Calculated properties

Compound	Symmetry	Functional	Cell volume per atom [Å^3/atom]
NbIrIn	P-62m, No. 189	DFT (PBEsol)	16.9